Formula & System & Theory & Remark & Result \\
\hline
monoclinic HfO2(001) film with Ti3AlC(001) top and bottom electrodes & Y on Hf's site (2.9 Å into the monoclinic HfO2(001) from the electrode's outer plane; nearest its centre are Y at 0.0 Å, O at 2.2 Å and O at 2.2 Å) in a stack & PBEsol on r2SCAN geometries & atoms' shifts narrowly missed their lab check; one small model of the interface; the stack's own moments are left out & mean initial-state O 1s core-electron binding energy shift (ΔCEBE) induced by the defect on 2 atoms lying 2.2 Å from its centre -0.25 eV; mean initial-state O 1s core-electron binding energy shift (ΔCEBE) induced by the defect on 2 atoms lying 2.3 Å from its centre -0.31 eV; defect-induced initial-state O 1s core-level shift for one atom 2.4 Å from the defect center -0.25 eV; defect-induced initial-state O 1s core-level shift for one atom 2.5 Å from the defect center -0.18 eV; defect-induced initial-state Ti 2p core-level shift for one atom 3.4 Å from the defect center -0.04 eV; defect-induced Hf 4f core-level binding energy shift (initial-state approximation, single atom at 3.4 Å from the defect centre, lower-valued of 2 groups there) -0.16 eV \\
monoclinic HfO2(001) on amorphous SiO2 & O vacancy (charge +2; 2.0 Å into the amorphous SiO2 from the interface; nearest its centre are O at 1.9 Å, O at 2.5 Å and Si at 2.6 Å) in a stack & PBEsol on HSE06 geometries & atoms' shifts narrowly missed their lab check; one small model of the interface; atoms move off their sites & defect-induced initial-state O 1s core-level shift for one atom 1.9 Å from the defect center 0.56 eV; defect-induced initial-state O 1s core-level shift for one atom 2.5 Å from the defect center 1.79 eV; defect-induced initial-state Si 2p core-level shift for one atom 2.6 Å from the defect center 0.84 eV; defect-induced O 1s core-level binding energy shift (initial-state approximation, single atom at 3.0 Å from the defect centre, lower-valued of 2 groups there) 0.11 eV; defect-induced chemical shift of the oxygen 1s binding energy (initial state, one atom, higher-valued of 2 environments at 3.0 Å from the defect centre) 1.28 eV; defect-induced initial-state O 1s core-level shift for one atom 3.1 Å from the defect center 1.50 eV \\
non-crystalline Al2O3 on the (-201) plane of beta-phase Ga2O3 & interstitial H (charge +1; 4.0 Å into the β-Ga2O3 from the interface; nearest its centre are H at 0.0 Å, O at 1.0 Å and O at 2.3 Å) in a stack & PBEsol on HSE06 geometries & atoms' shifts narrowly missed their lab check; one small model of the interface; the glass has partly ordered & defect-induced initial-state O 1s core-level shift for one atom 1.0 Å from the defect center 1.91 eV; defect-induced initial-state O 1s core-level shift for one atom 2.3 Å from the defect center 0.41 eV; defect-induced initial-state Ga 2p core-level shift for one atom 2.4 Å from the defect center 0.66 eV; defect-induced initial-state O 1s core-level shift for one atom 2.4 Å from the defect center 0.36 eV; defect-induced Ga 2p core-level binding energy shift (initial-state approximation, single atom at 2.6 Å from the defect centre, lower-valued of 2 groups there) 0.35 eV; defect-induced chemical shift of the gallium 2p binding energy (initial state, one atom, higher-valued of 2 environments at 2.6 Å from the defect centre) 0.65 eV \\
Al2O3 layer on the (0001) surface of Al0.25Ga0.75N & O vacancy (charge +2; 1.7 Å into the amorphous Al2O3 from the interface at the N face (000-1) of Al0.25Ga0.75N; nearest its centre are O at 1.4 Å, Al at 1.9 Å and Al at 2.1 Å) in a stack & PBEsol on HSE06 geometries & atoms' shifts narrowly missed their lab check; one small model of the interface; the glass has partly ordered; includes a wider rearrangement of the stack & defect-induced initial-state O 1s core-level shift for one atom 1.4 Å from the defect center 1.95 eV; defect-induced initial-state Al 2p core-level shift for one atom 1.9 Å from the defect center 0.78 eV; defect-induced initial-state Al 2p core-level shift for one atom 2.1 Å from the defect center 0.89 eV; defect-induced initial-state O 1s core-level shift for one atom 2.2 Å from the defect center 1.13 eV; defect-induced initial-state Al 2p core-level shift for one atom 2.2 Å from the defect center 1.60 eV; defect-induced initial-state O 1s core-level shift for one atom 2.3 Å from the defect center 1.92 eV \\
a-HfO2/1L-WSe2 heterostructure & O vacancy (charge 0; 6.4 Å into the amorphous HfO2 from the interface; nearest its centre are Hf at 2.0 Å, Hf at 2.0 Å and Hf at 2.0 Å) in a stack & PBEsol on HSE06+D3(BJ) geometries & atoms' shifts narrowly missed their lab check; one small model of the interface & defect-induced chemical shift of the oxygen 1s binding energy (initial state, one atom, higher-valued of 2 environments at 2.8 Å from the defect centre) 0.05 eV; mean initial-state O 1s core-electron binding energy shift (ΔCEBE) induced by the defect on 2 atoms lying 3.1 Å from its centre 0.01 eV; defect-induced initial-state Hf 4f core-level shift for one atom 3.2 Å from the defect center -0.04 eV; defect-induced initial-state O 1s core-level shift for one atom 3.2 Å from the defect center 0.00 eV; defect-induced initial-state O 1s core-level shift for one atom 3.3 Å from the defect center -0.06 eV; defect-induced initial-state O 1s core-level shift for one atom 3.4 Å from the defect center -0.11 eV \\
amorphous SiO2 on amorphous InGaZnO4 (model 2) & O vacancy with added H (charge +3; 4.6 Å into the amorphous SiO2 from the interface; nearest its centre are O at 1.0 Å, H at 1.7 Å and Si at 2.0 Å) in a stack & PBEsol on HSE06 geometries & atoms' shifts narrowly missed their lab check; one small model of the interface; includes a wider rearrangement of the stack; atoms move off their sites; the passivant doesn't stay bonded at the defect & defect-induced initial-state O 1s core-level shift for one atom 3.6 Å from the defect center 1.64 eV; defect-induced initial-state O 1s core-level shift for one atom 4.3 Å from the defect center 0.74 eV; defect-induced Si 2p core-level binding energy shift (initial-state approximation, single atom at 4.4 Å from the defect centre, lower-valued of 2 groups there) 0.55 eV; defect-induced chemical shift of the silicon 2p binding energy (initial state, one atom, higher-valued of 2 environments at 4.4 Å from the defect centre) 1.00 eV; defect-induced initial-state O 1s core-level shift for one atom 4.4 Å from the defect center 0.29 eV; defect-induced initial-state Si 2p core-level shift for one atom 4.7 Å from the defect center 1.54 eV \\
amorphous ZrO2 on amorphous SiO2 & interstitial H (charge -1; 2.5 Å into the amorphous SiO2 from the interface; nearest its centre are H at 0.0 Å, Si at 1.4 Å and O at 2.3 Å) in a stack & PBEsol on HSE06 geometries & atoms' shifts narrowly missed their lab check; one small model of the interface & defect-induced initial-state O 1s core-level shift for one atom 2.7 Å from the defect center -0.15 eV; defect-induced initial-state O 1s core-level shift for one atom 3.1 Å from the defect center 0.13 eV; defect-induced initial-state Si 2p core-level shift for one atom 3.1 Å from the defect center -0.24 eV; defect-induced initial-state Zr 3d core-level shift for one atom 3.2 Å from the defect center -0.45 eV; defect-induced initial-state O 1s core-level shift for one atom 3.2 Å from the defect center -0.26 eV; defect-induced initial-state Si 2p core-level shift for one atom 3.2 Å from the defect center -0.03 eV \\
amorphous HfO2 on amorphous InGaZnO4 & interstitial H (charge +1; 4.0 Å into the amorphous InGaZnO4 from the interface; nearest its centre are H at 0.0 Å, O at 1.0 Å and O at 1.5 Å) in a stack & PBEsol on HSE06 geometries & atoms' shifts narrowly missed their lab check; one small model of the interface & defect-induced initial-state O 1s core-level shift for one atom 1.0 Å from the defect center 1.28 eV; defect-induced initial-state O 1s core-level shift for one atom 1.5 Å from the defect center 0.53 eV; defect-induced initial-state Ga 2p core-level shift for one atom 2.4 Å from the defect center 0.36 eV; mean initial-state Ga 2p core-electron binding energy shift (ΔCEBE) induced by the defect on 2 atoms lying 2.5 Å from its centre 0.28 eV; defect-induced initial-state O 1s core-level shift for one atom 2.5 Å from the defect center 0.16 eV; defect-induced initial-state In 3d core-level shift for one atom 2.6 Å from the defect center 0.33 eV \\
all-amorphous HfO2-on-In2O3 stack & O vacancy with 2 N in place of 2 O beside it (charge +2; 0.6 Å into the amorphous In2O3 from the interface; nearest its centre are Hf at 1.5 Å, N at 1.9 Å and N at 1.9 Å) in a stack & PBEsol on HSE06 geometries & atoms' shifts narrowly missed their lab check; one small model of the interface; includes a wider rearrangement of the stack & defect-induced chemical shift of the oxygen 1s binding energy (initial state, one atom, higher-valued of 2 environments at 2.7 Å from the defect centre) 1.73 eV; defect-induced initial-state In 3d core-level shift for one atom 2.9 Å from the defect center 0.49 eV; defect-induced initial-state In 3d core-level shift for one atom 3.3 Å from the defect center -0.09 eV; defect-induced O 1s core-level binding energy shift (initial-state approximation, single atom at 3.4 Å from the defect centre, lower-valued of 2 groups there) 0.00 eV; defect-induced chemical shift of the oxygen 1s binding energy (initial state, one atom, higher-valued of 2 environments at 3.4 Å from the defect centre) 0.38 eV; defect-induced initial-state Hf 4f core-level shift for one atom 3.4 Å from the defect center 0.16 eV \\
all-amorphous ZrO2-on-Al2O3 stack & O vacancy (charge 0; 4.2 Å into the amorphous ZrO2 from the interface; nearest its centre are Zr at 1.8 Å, Zr at 1.9 Å and O at 1.9 Å) in a stack & PBEsol on HSE06 geometries & atoms' shifts narrowly missed their lab check; one small model of the interface; includes a wider rearrangement of the stack & defect-induced initial-state O 1s core-level shift for one atom 2.9 Å from the defect center -0.03 eV; defect-induced initial-state O 1s core-level shift for one atom 3.0 Å from the defect center -0.11 eV; defect-induced initial-state Zr 3d core-level shift for one atom 3.0 Å from the defect center -0.31 eV; defect-induced initial-state O 1s core-level shift for one atom 3.1 Å from the defect center -0.16 eV; defect-induced O 1s core-level binding energy shift (initial-state approximation, single atom at 3.2 Å from the defect centre, lower-valued of 2 groups there) -0.20 eV; defect-induced chemical shift of the oxygen 1s binding energy (initial state, one atom, higher-valued of 2 environments at 3.2 Å from the defect centre) -0.05 eV \\
SiO2/Si(001) stack & regular Si-Si bond with added H (charge +1; 0.1 Å into the Si from the interface; nearest its centre are Si at 1.7 Å, Si at 2.0 Å and O at 2.1 Å) in a stack & PBEsol on HSE06 geometries & atoms' shifts narrowly missed their lab check; one small model of the interface; the passivant doesn't stay bonded at the defect; the named bond stays whole, and another breaks & defect-induced initial-state O 1s core-level shift for one atom 3.1 Å from the defect center 0.36 eV; defect-induced O 1s core-level binding energy shift (initial-state approximation, single atom at 3.2 Å from the defect centre, lower-valued of 2 groups there) 0.30 eV; defect-induced chemical shift of the oxygen 1s binding energy (initial state, one atom, higher-valued of 2 environments at 3.2 Å from the defect centre) 0.76 eV; defect-induced initial-state Si 2p core-level shift for one atom 3.3 Å from the defect center 0.34 eV; defect-induced initial-state Si 2p core-level shift for one atom 3.4 Å from the defect center 0.33 eV; defect-induced initial-state Si 2p core-level shift for one atom 3.5 Å from the defect center 0.50 eV \\
HfO2/SiO2 on Si0.75Ge0.25(001) strained to Si & Si dangling bond (backed by one Ge, one O and one Si) with Sb in place of the Si (charge 0; 0.3 Å into the Si0.75Ge0.25 from the Si0.75Ge0.25/SiO2 interface at the channel's upper face; nearest its centre are Sb at 0.0 Å, O at 2.0 Å and Si at 2.6 Å) in a stack & PBEsol on HSE06 geometries & atoms' shifts narrowly missed their lab check; one small model of the interface; the alloy is an ordered stand-in & defect-induced initial-state O 1s core-level shift for one atom 2.0 Å from the defect center -0.46 eV; defect-induced initial-state Si 2p core-level shift for one atom 2.6 Å from the defect center 0.14 eV; defect-induced initial-state Ge 2p core-level shift for one atom 2.6 Å from the defect center 0.10 eV; defect-induced initial-state O 1s core-level shift for one atom 3.0 Å from the defect center 0.10 eV; defect-induced initial-state O 1s core-level shift for one atom 3.2 Å from the defect center 0.06 eV; defect-induced Si 2p core-level binding energy shift (initial-state approximation, single atom at 3.5 Å from the defect centre, lower-valued of 2 groups there) -0.23 eV \\